Computed values

LAK on r²SCAN geometries gives an O atom (bonded to 3 In and 1 Zn; 2.67 Å from the defect) at an O vacancy with one H 2.5 Å away (charge -1; as H on metal; the missing O was bonded to 4 In; the metals nearest to the vacant site are In at 1.6 Å, In at 1.9 Å, In at 2.4 Å, In at 2.6 Å and Zn at 3.6 Å) in amorphous In-Zn oxide (In:Zn = 2:1) (remark: such values missed their lab check; a learned potential made the glass; it may ionize in a larger cell; metals trap two of the electrons, and in HSE06 such forms are almost never as stable as charge +1; the sign means little, as η is near 1) a quadrupole coupling C_Q of ¹⁷O of -1.55 MHz. HSE gives a C-on-O substitution adjacent to a Ca-on-Al substitution in alpha-Al2O3 in R-3c (charge 0, spin 1/2, about C1 symmetry, nucleus: Al with 5 O at 1.77 to 2.20 Å and 1 C at 1.94 Å, 1.94 Å from the atom with the most spin) (remark: this charge is never the stable one; the isotropic part lacks core polarization) a principal ²⁷Al hyperfine value (smallest in size) of 87.3 MHz, a principal ²⁷Al hyperfine value (middle in size) of 87.9 MHz and a principal ²⁷Al hyperfine value (largest in size) of 118 MHz. LAK on r²SCAN geometries gives AlP (F-43m) with Ge on 1.56% of the Al sites (3.8×10²⁰ cm⁻³) (periodic array of neutral dopants, at the undoped r2SCAN lattice, no spin-orbit coupling) (remark: not checked against measurements; one dopant per cell can't show mixed charge states; dopant states pin the Fermi level, so the carrier count is an estimate) a number of free electrons per dopant of 0.36. r²SCAN ΔSCF on r²SCAN+rVV10 geometries predicts that a surface Pt atom (bonded to 9 Pt, and to C of the adsorbate; 0.2 Å above the adsorbate-free surface's top heavy atom; one of 2 alike) beside reacted AlMe3 (split into CH3Al (on Pt) and 2 × CH3 (on Pt)) on adsorbate-free Pt (111) facet (coverage 0.94 × 10¹⁴ cm⁻²) (remark: its lab check passed, but had no case like this; other products may be lower) has a core-level Pt 4f7/2 binding energy (from the Fermi level, calibrated to one measured line) of 71.54 eV, a core-level Pt 4f7/2 binding-energy shift (relative to the substrate's own line) of 0.48 eV, an initial-state part of the Pt 4f7/2 shift (relative to the substrate's own line) of 0.01 eV and a final-state (screening) part of the Pt 4f7/2 shift (relative to the substrate's own line) of 0.47 eV. r²SCAN gives Al on Hf's site next to Si on Hf's site in HfZrO4 in Pc (polar orthorhombic phase, Hf and Zr in alternate (001) planes, charge -1, atom: Si with 4 O at 1.64 to 1.69 Å, part of the defect) a Bader charge of Si (ground state) of 3.16 e. r²SCAN predicts that the Cl_O defect in a-In-Zn-O (In/Zn = 1/2) (O site, d(O–Zn) = 1.95, 2.03 Å and d(O–In) = 2.12, 2.51 Å in the defect-free cell, E_F = E_CBM, chemical potentials from ½Cl2 and ½O2) (remark: a learned potential made the glass; not checked against measurements; one site in one model) has a formation energy (charge +1) of 0.33 eV. r²SCAN+rVV10 gives an isolated slab with 6 metal-atom layers built from bulk P21/c ZrO2 in the (111) orientation (bare, doped with 1 Al for Zr and 1 interstitial H per 49 Å² cell, dopants in the middle layers) (remark: not checked against measurements) a solution energy (taking up corundum and H2O and giving off monoclinic ZrO2) of 0.995 eV per Al and a magnitude of the change on doping in the vacuum-level step of 0.17 eV. PBEsol on HSE06 geometries predicts that a Ge-on-Zr substitution adjacent to a Si-on-Zr substitution in monoclinic ZrO2 in P21/c (charge +1, spin 1/2, about C1 symmetry, nucleus: Si with 4 O at 1.64 to 1.68 Å, part of the defect, 2.84 Å from the atom with the most spin) has a net spin on the atom (in its Voronoi cell) of -0.002 electrons. DD-r²SCAN predicts that a Fe-on-Mg substitution in MgO in Fm-3m (net magnetization 5 μB (q = +1), 4 μB (q = 0)) (remark: such values missed their lab check) has an emission width at 0 K (hole capture at charge 0) of 0.75 eV. HSE06 on r²SCAN geometries gives an O atom (bonded to 3 In and 1 Ga; 3.10 Å from the defect) at an O vacancy (charge +2; the missing O was bonded to 2 Ga; nearest metals Ga at 2.2 Å, Ga at 2.7 Å, Ga at 2.9 Å, In at 3.4 Å and In at 3.5 Å) in amorphous ternary oxide containing indium and gallium in a mole ratio of 1 to 2 (remark: such values missed their lab check; a learned potential made the glass) a quadrupole coupling C_Q of ¹⁷O of -1.95 MHz. ωB97X-D3(BJ) gives gaseous IrH(hfac)I(CO) (hfac: hexafluoroacetylacetonate) a dipole moment of 2.61 D. r²SCAN molecular dynamics predicts that the recoil ejection of Cl from the surface of hydroxylated monoclinic HfO2(-111) surface (terminal OH 2.3 nm⁻², bridging OH 2.3 nm⁻²) after adding HCl at 0.8 nm⁻² (outermost Cl atom with 1 Cl-Hf bond to the surface, recoil along the outward surface normal, 1.31 nm² cell, 0 K) (remark: not checked against measurements; it probably comes clear as an ion, and the cost of making it neutral is counted) has a threshold recoil energy of 6.03 eV and a ratio of the threshold recoil energy to the frozen-atom removal energy of 1.10.